{"formula": "a 2-atom Nb cluster on Si(111), with one CH3 on each top Si atom", "xc": "r2SCAN+rVV10", "remark": "this method missed its lab check; reactions weren't searched for, so a lower one may exist", "energy of a surface-bond-breaking form relative to the ground-state intact form [eV]": -3.70}